Formula	System	Functional	Remark	r(O-C) [Å]	Bond length between adsorbate O and surface Zn [Å]	z coordinate relative to the highest non-hydrogen atom of the slab without adsorbate [Å]
hydroxylated wz-ZnO(0001) (5.6 μ-OH nm⁻²)	O atom (in C2H3O2; bonded to C, and to Zn of the surface; one of 2 alike) of the adsorbed product of the step OH* + AcOH → OAc* + H2O, coverage 0.92 per nm²	r²SCAN+rVV10	the slab has an unscreened polarization field; the product may have lower forms	1.26	1.98	0.6